| formula | symmetry | case | theory | remark | result | experiment |
|---|---|---|---|---|---|---|
| YLiO2 | P63/mmc | - | HSE06 | - | calculated minimum direct band gap 4.901 eV; median photon energy of the optical transitions 10.81 eV | - |
| X2-Sc2SiO5 | - | - | GW (G₀W₀@r2SCAN) | - | calculated minimum direct band gap 7.226 eV | - |
| Sn5SSe3Te | I4mm | at 1.5 GPa | HSE06 | doubtful: the gap is so narrow that the bands may be crossed or inverted | calculated minimum direct band gap 0.159 eV | - |
| MgSiO3 post-perovskite | - | - | PBEsol | - | calculated minimum direct band gap 4.949 eV | MgSiO3 (enstatite, Pbca): band gap 8.8 eV (300 K, normal-incidence specular reflectance) |
| C5H7N11O6 | P-1 | 4 GPa | rVV10 | - | calculated minimum direct band gap 1.494 eV | - |
| CsKTeSe | P3m1 | +1.2% axial strain in the [11-20] direction | WC | - | calculated minimum direct band gap 0.890 eV | - |
| RbAgSiCl6 | P312 | 1 GPa | DD-r2SCANH | - | calculated minimum direct band gap 6.166 eV; median photon energy of the optical transitions 13.27 eV | - |
| Sc2InSe4Cl | C2/m | - | PBEsol | - | calculated minimum direct band gap 0.683 eV | - |